DFT results

grain-boundary Zn in fcc Rh, S11 (113)[1-10] symmetric tilt boundary, areal solute density 1/0.84 nm⁻²; RPBE (remark: only its sign in r2SCAN was checked against measurements); Rice-Wang change in work of separation per solute atom, solute at its most stable site on either fracture surface (negative if embrittling): -0.56 eV
diamond cubic Si (space group Fd-3m), Co on Si's site, net spin 1 μB at charge 0 and 2 μB at charge -1; HSE06 (remark: may be a broken-symmetry spin state; such values missed their lab check); 0 K emission peak width (FWHM) for capture of a CBM electron by the 0 charge state: 0.11 eV; full width at half maximum of the emission band at 0 K for hole capture at charge -1: 0.10 eV
TiAl3 (space group I4/mmm), vacancy-mediated nickel diffusion, substituting for Al, as a complex with a vacant Al site; PBEsol on r²SCAN geometries (remark: not checked against measurements; activation energies built on it missed their lab check); migration energy in the (001) plane: 1.41 eV; upper bound on the migration barrier for three-dimensional diffusion: 1.66 eV; highest saddle-point energy for solute jumps, relative to the most stable solute–vacancy pair: 1.41 eV
NO adlayer on the Si/Ti-terminated C54-TiSi2(131) surface (a < b < c), in-plane cell area 1.11 nm²; RPBE//rev-vdW-DF2 (remark: not checked against measurements); average adsorption energy per adsorbate at a coverage of 0.9 nm⁻² (negative if bound): -2.93 eV; average adsorption energy per adsorbate at a coverage of 3.6 nm⁻² (negative if bound): -2.52 eV; average adsorption energy per adsorbate at a coverage of 5.4 nm⁻² (negative if bound): -2.15 eV; average adsorption energy per adsorbate at a coverage of 10.9 nm⁻² (negative if bound): -1.42 eV
InGaZnO4 in the amorphous phase, In atom (with a share of the trapped electrons; neighbours O at 2.11, 2.16 and 2.34 Å; nearest metal Ga at 2.62 Å; 1.58 Å from the defect) at an O vacancy (charge 0; the missing O was bonded to 1 In, 1 Ga and 1 Zn; nearest metals In at 1.6 Å, Ga at 1.6 Å, Zn at 2.7 Å, Zn at 3.1 Å and Ga at 3.4 Å); LAK ΔSCF on r²SCAN geometries (remark: not checked against measurements; a learned potential made the glass); In 3d core-level shift (CLS) from the mean In binding energy in the pristine film: -0.15 eV
hydrogenated amorphous silicon carbide (a-SiC:H, 42 at.% H, Si40C44H60 cell), reaction Si-H + NH3 → Si-NH2 + H2 of one molecule with one Si-H bond, scissile bond 1.5 Å, one site picked for a low-lying TS, Si reaction center bound to 1 H and 3 C, departing H bound to 1 Si; transition-state theory on r²SCAN+rVV10 (remark: not checked against measurements; the glass is a bond-switching model; other bonds change too; rough, as the saddle's unstable mode wasn't resolved; no tunnelling or back reaction); log10 of the pre-exponential factor in s⁻¹ at 25 °C, including the zero-point contribution: 11.0; lg k at 400 °C (rate constant k in s⁻¹, reactant molecule already beside the bond): -2.5; log10 per-bond rate (s⁻¹, equilibrated with 1 bar of gas, 400 °C): -7.3; log10 of the pre-exponential factor in s⁻¹ at 400 °C, including the zero-point contribution: 10.9; lg k at 900 °C (rate constant k in s⁻¹, reactant molecule already beside the bond): 3.2; log10 per-bond rate (s⁻¹, equilibrated with 1 bar of gas, 900 °C): -2.1
gas-phase reaction Ru(C2H5)Cp(CO)2 + C6H5OH → Ru(OC6H5)(C2H5)(CO)2 + CpH, second reactant: a molecular model of a phenolic hydroxyl; surface modeled: an oxidised carbon mask, or a resist; ωB97X-D3(BJ); first reactant's reacting Ru–C bond length: 2.25 angstrom; Mayer bond order in reactant 1 of the Ru–C bond involved in the reaction: 1.82; Hirshfeld atomic charge on ruthenium in reactant 1: 0.33 e; d(H–O) of the reacting bond in the second reactant: 0.96 angstrom; H-O Mayer BO (reacting bond, reactant 2): 0.96
α-cristobalite SiO2(101) with 4.9 F per nm², recoil ejection of O from the surface, kick 25° from the outward normal at a random open azimuth to the O atom, which has 2 O-Si bonds to the surface and lies 1.42 Å below the highest atom, 1.63 nm² cell at 0 K, one trajectory after a recoil of 14.03 eV; r²SCAN molecular dynamics; O rise (t = 5.02 fs): 0.57 angstrom; O rise (t = 10.07 fs): 1.07 angstrom; O rise (t = 16.63 fs): 1.56 angstrom; O rise (t = 24.85 fs): 2.05 angstrom; O rise (t = 34.47 fs): 2.54 angstrom; O rise (t = 45.4 fs): 3.03 angstrom
RhF5 (space group P2_1/c); rev-vdW-DF2 (remark: open d shells are described poorly without a U); d_min(F-F): 2.626 angstrom; nearest F–Rh separation: 1.835 angstrom
monoclinic (P21/c) ZrO2 with Zn on 9.38% of the cation sites and compensating vacancies on 4.69% of the O sites, stress-free, one quasi-random Zr29Zn3O61 cell; HSE06 (remark: not checked against measurements); theoretical band gap (counting any defect levels): 5.11 eV
RhAl (space group Pm-3m), Ge on Rh's site at the antiphase boundary on (110), fault vector 1/2[1-11], slid laterally off the ideal configuration; PBEsol on r²SCAN geometries (remark: not checked against measurements); segregation energy at the site closest to the fault plane (negative = bound): -1.363 eV
4H-SiC (P63mc) with N on 2.08% of the C sites (1.0×10²¹ cm⁻³), periodic array of neutral dopants, site beside 4 Si (quasi-cubic), at the undoped r2SCAN lattice, site symmetry 3m, no spin-orbit coupling; LAK on r²SCAN geometries (remark: the same calculation in HSE06 missed its lab check; another form is close in energy, and other methods may prefer it); theoretical change in Eg on adding as many electrons to the undoped host in jellium: -0.025 eV; optical mass of the pristine host at the same free-electron density with compensating jellium: 0.441 m_e; unscreened ωp of the jellium-compensated pristine host at equal electron concentration: 1.77 eV
perovskite SrTiO3 with 4 Sr replaced by Ca in a supercell of 8 formula units, one quasi-random cell, (001) film at 0% biaxial strain, space group Pm, pseudocubic axes a ≤ b, single domain at 0 K and fixed strain; PBEsol (remark: the same calculation in r2SCAN+rVV10 missed its lab check; the perovskite cell's tilts and polarity may come from its cation order; for one orientation of the dopants; the cell is polar, so this may be a frozen ferroelectric's response; omits the quantum motion that keeps real SrTiO3 non-polar); secant permittivity along the film normal between ±1 MV/cm: 146; field-induced polarization perpendicular to the film at 1 MV/cm: 12.86 μC cm⁻²; energy density ∫E dP on charging to 1 MV/cm along the surface normal: 5.96 J/cm³
AuAl2 (space group Fm-3m), Au on Al's site paired with one Al vacancy; PBEsol (remark: the same calculation in r2SCAN missed its lab check on diffusion in compounds); defect formation energy (effective), E_f^eff, for the on-stoichiometry crystal at 300 °C: 2.93 eV
PH_ads → H_ads + P_ads on the (0001) surface of ruthenium; harmonic transition-state theory on r²SCAN+rVV10//rev-vdW-DF2 (remark: the same calculation in rev-vdW-DF2 missed its lab check on barriers); decadic logarithm of the forward rate coefficient in s⁻¹ at 200 °C: 11.9; decadic logarithm of the forward rate coefficient in s⁻¹ at 300 °C: 12.1; decadic logarithm of the forward rate coefficient in s⁻¹ at 400 °C: 12.3; lg(k_rev/s⁻¹) at 300 °C, site-normalised, unit coverages: 6.4
amorphous HfO2 with 6.7×10¹⁴ OH/cm², HfCl4 adsorbed on a full inhibitor layer of trimethoxy(propyl)silane (bound by Si(nPr)(OMe)3 + H* → SiC5H13O2* + CH4O; 2.5 per nm²), A = 1.19 nm² per cell; rev-vdW-DF2//r²SCAN+rVV10 (remark: not checked against measurements; includes a rearrangement of the surface; it binds more strongly between the inhibitors; one patch of a glass that a learned potential made); non-dissociative adsorption energy (negative if bound): -0.86 eV
SrGa2H2 (space group P-3m1), r2SCAN structure; r²SCAN+SOC (remark: its Fermi surface is small, so slight doping could change this greatly); product of bulk resistivity and electron mean free path for current along a, with constant mean free path: 169 ×10⁻¹⁶ Ω m²; product of bulk resistivity and electron mean free path for current along c, with constant mean free path: 210 ×10⁻¹⁶ Ω m²; ratio λ/⟨σ⟩ of mean free path to direction-averaged conductivity (constant λ): 180 ×10⁻¹⁶ Ω m²
perovskite-type SrHfO3 co-doped on the Hf sublattice with 1 Ga and 1 Ta per 8 formula units, lowest arrangement found, stress-free, space group P-1, pseudocubic axes a ≤ b ≤ c, single domain at 0 K and fixed strain; r²SCAN+rVV10 with PBEsol's Born charges and ε∞ (remark: not checked against measurements); effective k value along c over ±1 MV/cm: 32.5; ΔPc at 1 MV/cm: 2.79 μC cm⁻²; dielectric energy density at an applied field of 1 MV/cm in the c direction: 1.39 J/cm³
Si4O5N2 on Si(001), O atom (bonded to 2 Si at 1.62 to 1.64 Å with an angle of 131°; 0.2 Å from the defect's centre; 3.2 Å into the amorphous Si4O5N2 from the interface) at an N vacancy (charge -1; 3.0 Å into the amorphous Si4O5N2 from the interface) in a stack; r²SCAN ΔSCF on HSE06 geometries (remark: atoms' shifts narrowly missed their lab check; one small model of the interface; atoms move off their sites); ΔEB(O 1s) relative to the same atom in the defect-free system: 0.00 eV
interstitial H near the interface of nitrided SiO2 on 4H-SiC(11-20), 5.3 Å into the 4H-SiC from interface 2, bonded to 1 C + 1 Si at charge +1, bonded to 4 Si at charge -1; TASK (remark: one site in one model; its depth differs with its charge; the same calculation in HSE06 missed its lab check); U_eff = E(q+1) + E(q−1) − 2E(q) at q = 0: -1.50 eV
gaseous MoCp(OMe)2⁻, anion of: (cyclopentadienyl)dimethoxomolybdenum; ωB97M-V//ωB97X-D3(BJ); spin multiplicity of the ground state: 3
BN (space group F-43m), vacancy–carbon complex (VB–CB), global-minimum configuration found for each charge state; r²SCAN (remark: not checked against measurements); lowest eigenvalue of the elastic dipole tensor in charge state 0 (positive for lattice expansion): -4.1 eV; intermediate eigenvalue of the elastic dipole tensor in charge state 0 (positive for lattice expansion): -3.2 eV; largest principal value of the elastic dipole tensor in charge state 0 (positive for lattice expansion): 6.2 eV
Ar–Pd pair (neutral atoms, isolated), lowest potential curve found, separated-atom asymptote set to zero; scalar-relativistic CCSD(T) (remark: not checked against measurements); V(r = 2.2 Å): 0.151 eV; V(r = 2.4 Å): -0.061 eV
amorphous Al2O3 with 7.2×10¹⁴ OH/cm², reaction O-H* + MoO2Cl2 → O-MoO2Cl* + HCl at a full inhibitor layer of butyltrihydroxysilane (bound by Si(nBu)(OH)3 + OH* → SiC4H11O3* + H2O; 3.6 per nm²), less one molecule per cell,, supercell area 1.11 nm², p_gas = 10 Pa; transition-state theory on ωB97M-V//r²SCAN+rVV10 (remark: not checked against measurements; one patch of a glass that a learned potential made; the separated products may be too high; the slab has a lower form; with estimated vibrations); Arrhenius activation energy for desorption of the gaseous product at 400 °C: 0.36 eV; log10 of the first-order rate constant for desorption of the gaseous product in s⁻¹ at 400 °C: 12.4